Simulation summary

## ordered Hf0.75Zr0.25O2 (space group P1)
r²SCAN results
DOS effective mass m_d* of the conduction band: 4.0 m_e
N_c at 300 K: 2e+20 per cm³
gap to the next-higher conduction band: 0.10 eV
effective hole mass: 2.2 m_e
m_dh*: 2.7 m_e
effective density of states in the valence band at 300 K: 1.1e+20 per cm³

## Sc2Ti2O5S2 (space group I4/mmm)
r²SCAN results
DOS effective mass m_d* of the conduction band: 2.2 m_e
N_c at 300 K: 8.1e+19 per cm³
gap to the next-higher conduction band: 0.02 eV
effective hole mass: 0.79 m_e
m_dh*: 2.4 m_e
effective density of states in the valence band at 300 K: 9.5e+19 per cm³